According to rev-vdW-DF2, the band of the bend of OH bonded to Hf and Si (one mode per cell) at the reacting site before the step O-HfCl3* + glycol → O-HfCl2(OCH2CH2OH)* + HCl (earlier: HfCl4 binds at O-H and loses Cl as HCl) on OH-terminated α-cristobalite SiO2(101) with 4.9 single Si-OH groups per nm² (1.6 nm² surface cell) (remark: such values missed their lab check in r2SCAN+rVV10) has a ν̃_harm of 1124 cm-1.